{"compound": "F₆KNaTe", "space_group": "P312", "method": "DFT (r2SCAN)", "electron band mass [m_0]": 1.80}